Simulation summary

According to r2SCAN+rVV10, NbOCl$_{3}$ (20-1) (space group C2/c, No. 15) (remark: may be polar) has a γ$_{surf}$ of 0.25 J/m2.